First-principles data

Y2Au4Ga3Al in P-4m2
functional: DFT-r2SCAN
Im ε_inter at ħω = 0.5 eV: 48
Im ε_inter at ħω = 0.75 eV: 35
Im ε_inter at ħω = 1 eV: 22
Im ε_inter at ħω = 1.25 eV: 14
Im ε_inter at ħω = 1.5 eV: 18
Im ε_inter at ħω = 2 eV: 11

Ag6W3O8(TeO3)4 in C2/c
functional: DFT-r2SCAN
Te 5p electron count per atom (filled states): 1.9
barycentre of the filled part of the Te 5p band referenced to the valence band edge Ev: -4.90 eV
O 2p electron count per atom (filled states): 4.9
barycentre of the filled part of the O 2p band referenced to the valence band edge Ev: -3.46 eV

Fe3Rh4Si in I4/mmm
functional: DFT-r2SCAN
real part of the relative permittivity at 633 nm: 7.8
imaginary relative permittivity (2nk) at 633 nm: 25

AgAuGa4 in P4/mmm
functional: DFT-r2SCAN
Im ε_inter at ħω = 3 eV: 8.5
Im ε_inter at ħω = 5 eV: 3.3

VFe6Sn in P4/mmm
functional: DFT-r2SCAN
Sn 5p electron count per atom (filled states): 3.4
occupied Sn 5p band center relative to the Fermi level: -4.36 eV

SrMg4Si2 in P42/mnm
functional: DFT-r2SCAN
Im ε_inter at ħω = 0.5 eV: 41
Im ε_inter at ħω = 0.75 eV: 23
Im ε_inter at ħω = 1 eV: 17
Im ε_inter at ħω = 1.25 eV: 19
Im ε_inter at ħω = 1.5 eV: 22
Im ε_inter at ħω = 2 eV: 25

ordered Hf0.5Zr0.5Fe2 in F-43m
functional: DFT-r2SCAN
density of states at the Fermi level: 0.55 per eV per atom

ScW6Mo5 in Immm
functional: DFT-r2SCAN
density of states at the Fermi level: 0.50 per eV per atom

TlNpF5 in Immm
functional: r2SCAN+U
formation enthalpy: -3.32 eV atom⁻¹

Lu6Mn23 in Fm-3m
functional: DFT-r2SCAN
stiffness matrix element C11: 156 GPa
stiffness matrix element C12: 29.8 GPa
stiffness matrix element C44: 68.8 GPa

Ti6NbPd5 in Immm
functional: DFT-r2SCAN
mean atoms-in-molecules (AIM) charge on Ti: 1.31 e
mean atoms-in-molecules (AIM) charge on Nb: -0.54 e
mean atoms-in-molecules (AIM) charge on Pd: -1.46 e

Cs3RhO3 in Cmcm
functional: r2SCAN+rVV10
mean atoms-in-molecules (AIM) charge on Cs: 0.81 e
mean atoms-in-molecules (AIM) charge on Rh: 0.87 e
mean atoms-in-molecules (AIM) charge on O: -1.10 e